1. IrPtAg₂Al₄ in P4mm, tetragonal, +3% uniaxial deformation along [100]: WC density of states within about 0.2 eV of the Fermi level 0.316 states/eV per atom
2. SrMgPd₂Hg in I-4m2, tetragonal: LDA density of states within about 0.2 eV of the Fermi level 0.373 states/eV per atom
3. Ca₃Au₂AgIn₃ in P-62m, hexagonal: SCAN (remark: doubtful) density of states within about 0.2 eV of the Fermi level 0.488 states/eV per atom
4. KGeO in I4/mmm, tetragonal, at the lattice parameters of RbGeO: MVS density of states within about 0.2 eV of the Fermi level 0.258 states/eV per atom